DFT results

r2SCAN+U run on cesium iron oxide CsFe2O4 (P-1, No. 2) finished: ΔEf = -1.57 eV per atom
r²SCAN run on antiperovskite Sc3InN (Pm-3m) finished: ΔEf = -1.27 eV per atom
r²SCAN run on V8Li2O5N5 (P-6m2, No. 187) finished: ΔEf = -1.91 eV per atom
r²SCAN run on Li4Mg2Os2O9 (C2/m) finished: ΔEf = -1.97 eV per atom